Calculated properties

reaction Ru(tmm)(CO)3* + O* → Ru(tmm)(CO)2* + CO2* on Ru(10-11), tmm: trimethylenemethane; rev-vdW-DF2 (remark: this method missed its lab check; only an estimate, as no saddle converged); activation barrier with respect to the separately adsorbed reactants 1.88 eV
surface reaction MoO₂Cl₂(ads) + Si(ads) → MoO₂Cl(ads) + SiCl(ads) on Mo(110); optB88-vdW//rev-vdW-DF2 (remark: the same calculation in rev-vdW-DF2 missed its lab check; only an estimate, as no saddle converged); activation barrier with respect to the separately adsorbed reactants 1.42 eV